DFT results

DFT (r2SCAN) run on CaBiGaO4 [Cmcm] finished: 6s orbital population per Bi atom (occupied states) = 1.7, VBM-referenced center of mass of the occupied Bi 6s partial DOS = -8.75 eV, 6p orbital population per Bi atom (occupied states) = 1.3, VBM-referenced center of mass of the occupied Bi 6p partial DOS = -3.90 eV, 4s orbital population per Ga atom (occupied states) = 0.5, VBM-referenced center of mass of the occupied Ga 4s partial DOS = -5.82 eV
r2SCAN+rVV10 run on Bi₂Sb₂Te₃ [R3̄m, rhombohedral] finished: 5p orbital population per Sb atom (occupied states) = 2.8, 5s orbital population per Te atom (occupied states) = 1.9, band center ε_5s − EF of occupied Te states = -11.69 eV, 5p orbital population per Te atom (occupied states) = 4.2, band center ε_5p − EF of occupied Te states = -3.23 eV
DFT (r2SCAN) run on TiTaMn2Ir2Al2 [P-4m2] finished: 3d orbital population per Ti atom (occupied states) = 2.9, band center ε_3d − EF of occupied Ti states = -2.68 eV, 5d orbital population per Ta atom (occupied states) = 3.9, band center ε_5d − EF of occupied Ta states = -3.55 eV, 3d orbital population per Mn atom (occupied states) = 6.0, band center ε_3d − EF of occupied Mn states = -1.53 eV
r2SCAN+U run on PbInNpCl₆ [P3̄1c, trigonal] finished: 6s orbital population per Pb atom (occupied states) = 2.0, VBM-referenced center of mass of the occupied Pb 6s partial DOS = -7.27 eV, 6p orbital population per Pb atom (occupied states) = 1.2, 5s orbital population per In atom (occupied states) = 2.0, VBM-referenced center of mass of the occupied In 5s partial DOS = -2.58 eV, 5p orbital population per In atom (occupied states) = 0.6
DFT (r2SCAN) run on Chevrel-phase MgMo3Se4 [P-1] finished: 4d orbital population per Mo atom (occupied states) = 5.2, VBM-referenced center of mass of the occupied Mo 4d partial DOS = -2.44 eV, 4p orbital population per Se atom (occupied states) = 4.6, VBM-referenced center of mass of the occupied Se 4p partial DOS = -3.52 eV
r2SCAN+rVV10 run on NdPdScTe₃ [P2₁/m, monoclinic] finished: 5d orbital population per Nd atom (occupied states) = 2.1, 4d orbital population per Pd atom (occupied states) = 9.4, band center ε_4d − EF of occupied Pd states = -2.70 eV, 3d orbital population per Sc atom (occupied states) = 1.8, band center ε_3d − EF of occupied Sc states = -2.78 eV, 5s orbital population per Te atom (occupied states) = 1.7
DFT (r2SCAN) run on HfZr₂TiCu₂ [P4mm, tetragonal] finished: 3d orbital population per Cu atom (occupied states) = 9.7, band center ε_3d − EF of occupied Cu states = -3.56 eV
r2SCAN+rVV10 run on BaMnPuSe₄ [P2₁/m, monoclinic] finished: 5p orbital population per Ba atom (occupied states) = 6.0, VBM-referenced center of mass of the occupied Ba 5p partial DOS = -12.88 eV, 3d orbital population per Mn atom (occupied states) = 5.4, VBM-referenced center of mass of the occupied Mn 3d partial DOS = -2.81 eV, 6d orbital population per Pu atom (occupied states) = 2.1, 5f orbital population per Pu atom (occupied states) = 5.3